Simulation summary

Q: What does scalar-relativistic ωB97M-V give for the K–Se pair (neutral atoms, isolated) (lowest state found, head-on (180° c.m. scattering), c.m. energies) (remark: not checked against measurements)?
A: The closest-approach distance at 1000 eV is 0.532 Å and the closest-approach distance at 3000 eV is 0.3603 Å.

Q: What does ωB97M-V/SMD//B3LYP-D4 give for the Ge–Si bond-breaking reaction of water with GeH2(SiH3)-SiH3 (a cluster mimicking SiGe) promoted by aqueous ethane-1,2-diamine (1 M etchant, +3 explicit H2O, direct reaction, no adduct formed) (remark: this method missed its lab check; rough, as its top isn't a saddle; ωB97M-V's barriers for Ge and SiGe are far above those from measured etch rates)?
A: The gas-phase electronic contribution to the activation free energy at 25 °C is 144.7 kJ/mol, the continuum solvation correction ΔΔG_solv to the free-energy barrier at 25 °C is -58.9 kJ/mol, the zero-point correction to the Gibbs free energy barrier at 25 °C is 4.7 kJ/mol, the thermal enthalpy part of the Gibbs energy barrier at 25 °C is 1.2 kJ/mol and the ΔG‡ − ΔH‡ at 25 °C (entropic term, −TΔS‡) is 49.9 kJ/mol.

Task: estimate the r²SCAN with HSE06 band edges result for F-site Si in rhombohedral YOF (optimal growth conditions for doping, Si at -0.03 eV and F at -5.55 eV on a chemical-potential scale where the pure elements are 0) (remark: an unsure finite-size correction; not checked against measurements).
Answer: formation energy E_f of the defect with charge +5 for a Fermi level at the top of the valence band -13.25 eV, formation energy E_f of the defect with charge +4 for a Fermi level at the top of the valence band -9.21 eV, formation energy E_f of the defect with charge +3 for a Fermi level at the top of the valence band -6.64 eV, formation energy E_f of the defect with charge -4 for a Fermi level at the top of the valence band 28.69 eV, formation energy E_f of the defect with charge -5 for a Fermi level at the top of the valence band 35.67 eV and E_form (EF at midgap) 3.32 eV

Task: estimate the DFT (r2SCAN) result for vanadium (V, which isn't a vacancy) on Cu's site in theta-CuAl2 (I4/mcm) (remark: not checked against measurements).
Answer: Ω_rel 6.7 Å3, local magnetic moment on the solute atom 1.5 Bohr magnetons, defect-induced magnetic moment change ΔM 1.7 Bohr magnetons, strain derivative of the formation energy under tensile biaxial strain in the (001) plane -85 meV/% and dE_f/dε (uniaxial stress ∥ [100], tensile ε > 0) -27 meV/%

Task: estimate the a collision-limit estimate on r²SCAN-D4//PBE0-D3(BJ) result for the gas-phase reaction [AlMe2Br]2 → 2 AlMe2Br (remark: not checked against measurements).
Answer: log10 of the upper-bound first-order rate constant (s⁻¹) in the high-pressure limit at 200 °C 5.8, log10 of the upper-bound first-order rate constant (s⁻¹) in the high-pressure limit at 300 °C 8.1 and log10 of the upper-bound first-order rate constant (s⁻¹) in the high-pressure limit at 400 °C 9.6

Q: What does rev-vdW-DF2 give for MoOBr2* → MoOBr* + Br* on the Si-terminated Mo3Si(110) surface (remark: this method puts whole depositions too far uphill)?
A: The energy of reaction with all species adsorbed separately is 0.13 eV.

Q: What does RPBE give for the Al-terminated θ-CuAl2(110) / 4 atomic planes of bcc Ta(110) / Al-terminated θ-CuAl2(110) junction (layers named in order from the bottom, domain matching 4:10:4 in surface cells, strain within 1.8%, close-packed rows offset in azimuth by 3° then 3° relative to the preceding layer) (remark: the same calculation in r2SCAN missed its lab check; an idealized interface; a layer is distorted or partly rebuilt; a lower structure may exist)?
A: The work of adhesion (W_adh) of the upper CuAl2 to the Ta interlayer is 2.66 J/m^2.

Task: estimate the LDA on r²SCAN+rVV10 geometries result for tetragonal (P4mm) PbZr0.5Ti0.5O3(001) sandwiched between SrO-terminated SrNbO3(001) electrodes under short-circuit conditions (17 cation planes thick, ending in (Zr,Ti)O2, ordered alloy, cubic perovskite SrNbO3 strained to fit the film, abrupt single-domain model) (remark: the same calculation in HSE06 missed its lab check; sensitive to the k-mesh; carriers spilled into the film in r2SCAN+rVV10, so barriers and fields reflect a pinned band edge, not the interface).
Answer: φBn at the interface where P points from the electrode into the film 0.33 eV, EC − EF at the interface that the polarisation points towards -0.44 eV, hole injection barrier at the electrode from which the polarization points away 2.02 eV and hole SBH at the interface on the head side of the polarization vector 2.79 eV

Q: What does PBEsol on r²SCAN+rVV10 geometries give for a slab model of the orthorhombic Pca21 HfO2 (100) surface (free-standing, 4 cation layers) (polar axis along c, 2 H2O adsorbed on each surface per 25 Å² cell) (remark: the same calculation in r2SCAN+rVV10 missed its lab check)?
A: The γ_surf (mean of both faces, relative to the crystal and free H2O at 0 K) is -0.1 J/m^2 and the reaction energy per H2O taken up by the bare film (negative if exothermic) is -1.344 eV.

Task: estimate the HSE06 ΔSCF on r²SCAN+rVV10 geometries result for a C atom (in C2H6Al; bonded to 3 H and Al; one of 2 alike) of reacted AlMe3 (split into C2H7AlO (with OH from the slab, on O) and CH3 (on Si)) on (OH + H)/Si(100)-(2×1) (one pair per dimer, all OH on one side of the row) (areal coverage of 0.85 per square nanometer) (remark: not checked against measurements; other products may be lower).
Answer: ΔEB(C 1s) relative to gaseous Me3Al (reference C bound to 3 H and Al) -1.43 eV

Task: estimate the ωB97M-V//ωB97X-D3(BJ) result for the gas-phase dissociative electron attachment e⁻ + HfCl4(NCMe) → HfCl3(NCMe) + Cl⁻ (NCMe: acetonitrile) (remark: not checked against measurements).
Answer: thermochemical threshold at 0 K 1.18 eV

Task: estimate the r²SCAN + T-matrix and Boltzmann transport result for Si-site Mn in zinc blende GeSi (F-43m, #216) (ordered host lattice, charge-neutral defect with 3 unpaired electron spins, N_defect = 1 x 10^20 cm^-3) (remark: this method missed its lab check; leaves out scattering by the defect's spin or reorientation; rough, as its electronic state depends on the k-points; the real, disordered material conducts heat much less well; sensitive to a small gap between the defect's levels).
Answer: ⟨τph-def⁻¹⟩ at 0.5 THz (IFC perturbation only) 0.19 ns⁻¹, ⟨τph-def⁻¹⟩ at 1 THz (IFC perturbation only) 4.6 ns⁻¹, ⟨τph-def⁻¹⟩ at 1.5 THz (IFC perturbation only) 71 ns⁻¹, ⟨τph-def⁻¹⟩ at 2 THz (IFC perturbation only) 230 ns⁻¹, ⟨τph-def⁻¹⟩ at 3 THz (IFC perturbation only) 110 ns⁻¹ and ⟨τph-def⁻¹⟩ at 4 THz (IFC perturbation only) 87 ns⁻¹

Task: estimate the HSE06 ΔSCF result for a Si atom (bonded to 3 O at 1.71 to 1.84 Å; 0.0 Å from the defect's centre; 4.7 Å into the amorphous SiO2 from the interface at the Si face (0001) of 4H-SiC) at a Si dangling bond (backed by three O) (charge -1; 4.7 Å into the amorphous SiO2 from the interface at the Si face (0001) of 4H-SiC) in a stack of SiO2 on the polar faces of 4H-SiC (remark: atoms' shifts narrowly missed their lab check; one small model of the interface; the frozen core made Si's shifts 12% too large in test molecules).
Answer: XPS binding-energy shift of Si 2p from the same atom's defect-free value -2.98 eV

Task: estimate the r²SCAN+rVV10//rev-vdW-DF2 result for CH3CHO* → CH3CO* + H* on the Si-terminated CoSi2(111) surface (remark: the same calculation in rev-vdW-DF2 missed its lab check).
Answer: forward activation barrier from the adsorbed reactant 0.62 eV and TS energy vs. gas-phase reactant -0.67 eV

Q: What does r²SCAN+rVV10 give for the reaction Al (adatom) + Ge (top layer) → Al (top layer) + Ge (adatom) (an adatom's exchange into the top layer) on clean germanium-terminated silicon (001) surface, 2×1 (2.36 nm² surface cell) (remark: not checked against measurements)?
A: The activation barrier is 0.64 eV and the Ea,rev is 0.49 eV.

Q: What does HSE06-D3(BJ)//r²SCAN+rVV10 give for the reaction Sn (adatom) + Si (top layer) → Sn (top layer) + Si (adatom) (an adatom's exchange into the top layer) on clean Si(001)-2×1, strained by +3.0% in its plane (2.51 nm² cell) (remark: not checked against measurements; its electronic state is in doubt)?
A: The E_rxn is 0.19 eV.

Q: What does DFT (r2SCAN) give for Sn-site Al complexed with the O vacancy in cassiterite (SnO2) (charge +1, atom: Al with 5 O at 1.77 to 1.92 Å, part of the defect)?
A: The ground-state Bader charge of Al is 2.50 e.

Q: What does RPBE//r²SCAN+rVV10 give for the reaction Zn* + NbF5(g) → [1 Nb in Zn's place, with 3 F adsorbed]* + ZnF2(g) at a top Zn atom (originally bonded to 3 O) on bare wurtzite ZnO(10-10) (1.34 nm² cell) (remark: not checked against measurements)?
A: The ΔE_conv is -0.15 eV.

Task: estimate the HSE06-D3(BJ)//r²SCAN+rVV10 result for the reaction Zr(Me2amd)2* + F* + H(Me2amd)(g) → Zr(Me2amd)3* + HF(g) (Me2amd = N,N'-dimethylacetamidinate) at the added Zr atom (originally bonded to 6 F) on β-ZrF4(100) with one ZrF4 adunit (1.54 nm² surface cell) (remark: not checked against measurements; a state may be metastable).
Answer: reaction energy of the ligand's uptake 0.82 eV

Task: estimate the ωB97M-V//ωB97X-D3(BJ) result for gaseous BrCl (name: bromine monochloride) (remark: not checked against measurements; spin-contaminated).
Answer: vertical photodetachment energy of the anion 3.95 eV

Task: estimate the r²SCAN-D4/SMD//B3LYP-D4 result for Ta–N bond scission by HCl(aq) in the TaO(OH)2-NHTaO(OH)2 cluster model of an oxidized Ta nitride surface (3 further explicit waters, etchant at 1 mol/L, its parts already together) (remark: this method missed its lab check; includes the metal's uptake of water; the metal may hold too few waters; forms with a further bridge, which can be much lower, were left out).
Answer: relative Gibbs energy of the pre-reactive complex (25 °C, separated reactants as zero) -115.1 kJ/mol and relative free energy of the product complex (PC) at 25 °C, with the sum of the isolated reactants set to zero -179.3 kJ/mol

Q: What does ωB97M(2)//PBE0-D3(BJ) give for the gas-phase reaction RhCl2 → RhCl + Cl (remark: not checked against measurements; spin-orbit coupling is treated only roughly)?
A: The BDE at 298 K is 311.1 kJ/mol.

Q: What does PBE0-D3(BJ)//ωB97X-D3(BJ) give for dissociative electron attachment to gas-phase Rh(C2H4)2 producing Rh(C2H4)⁻ and C2H4 (remark: not checked against measurements)?
A: The thermochemical threshold at 0 K is 1.05 eV.

Q: What does LAK on r²SCAN geometries give for an O atom (bonded to 2 In, 1 Ga and 1 Zn; 3.30 Å from the defect) at an O vacancy (charge 0; the missing O was bonded to 2 Ga and 1 Zn; nearest metals Zn at 1.5 Å, Ga at 1.6 Å, Ga at 2.3 Å, Ga at 2.5 Å and Ga at 3.4 Å) in non-crystalline In–Ga–Zn oxide with [In]:[Ga]:[Zn] = 2:1:1 (remark: such values missed their lab check; a learned potential made the glass)?
A: The C_Q (e²qQ/h) of ¹⁷O is 2.29 MHz.

Q: What does PBEsol ΔSCF on r²SCAN+rVV10 geometries give for an F atom (bonded to Mo; one of 6 alike) of gaseous molybdenum hexafluoride (MoF6) (isolated molecular species) (remark: its lab check passed, but lacked some of these elements)?
A: The F 1s XPS binding energy on the vacuum scale with single-line experimental calibration is 693.10 eV and the EB(F 1s) − EB(F 1s, F bonded to H in HF gas) is -1.21 eV.

Task: estimate the BEEF-vdW + harmonic transition-state theory on rescaled rev-vdW-DF2 geometries and vibrations result for near-surface diffusion of atomic O into the Ru(0001) slab (1.7 O/nm², most stable site at depth ≤ 2.15 Å → most stable site at 2.15–4.3 Å depth).
Answer: base-10 logarithm of the rate constant in s⁻¹ at 200 °C -13.5, base-10 logarithm of the rate constant in s⁻¹ at 300 °C -8.8 and base-10 logarithm of the rate constant in s⁻¹ at 400 °C -5.6

Q: What does r²SCAN-D4//ωB97X-D3(BJ) give for the reactant complex of the gas-phase oxidative addition Rh(EtCp) + NH3 → RhH(EtCp)(NH2) (on the triplet surface) (remark: not checked against measurements)?
A: The relative enthalpy ΔH at 298 K (isolated reactants taken as zero) is -119.4 kJ/mol.

Q: What does transition-state theory on ωB97M-V//PBE0-D3(BJ) give for the gas-phase reaction MoHCl4 → MoCl3 + HCl (remark: not checked against measurements; unsure, as CCSD(T) disagrees; spin-contaminated; the products need a change of spin)?
A: The log10(k∞/s⁻¹) at 200 °C is 4.9, the log10(k∞/s⁻¹) at 300 °C is 6.6 and the log10(k∞/s⁻¹) at 400 °C is 7.7.

Task: estimate the r²SCAN-D4//ωB97X-D3(BJ) result for cleavage of the SiBrI2–F bond in gas-phase SiFBrI2 (remark: not checked against measurements).
Answer: bond dissociation energy at 0 K 6.06 eV

Q: What does r²SCAN with semicore states give for an In atom (bonded to 5 O at 2.05 to 2.37 Å) in low-density a-InGaZnO4 model with ρ = 4.75 g·cm⁻³ (pristine, quenched model 2) (remark: such values missed their lab check, which had only other elements; a learned potential made the glass)?
A: The C_Q (e²qQ/h) of ¹¹⁵In is 130 MHz.

Task: estimate the r²SCAN on r²SCAN+rVV10 geometries result for a Cl atom (bonded to Si, and to Ru of the surface) of intact adsorbed SiMe3Cl on bare (110) face of RuAl (areal coverage of 1.00 per square nanometer) (remark: at best metastable, as a reacted form is lower).
Answer: Bader charge on Cl in the ground state -0.75 e, Bader charge on core-ionised Cl, counting the hole's positive charge -0.13 e and Bader electron gain ΔN of the adsorbate in response to core ionization (overestimates the transferred charge) 0.36

Task: estimate the PBEsol ΔSCF on r²SCAN+rVV10 geometries result for a surface Al atom (bonded to 5 O, and to N of the adsorbate; 1.2 Å below the adsorbate-free surface's top heavy atom) beside the adsorbed product of the step OH* + aniline → NHPh* + H2O on hydroxyl-terminated α-Al2O3(0001) at a bridging OH coverage of 15.3 nm⁻² (areal coverage of 0.73 per square nanometer) (remark: the product may have lower forms).
Answer: XPS chemical shift of Al 2p3/2 from the substrate component 0.19 eV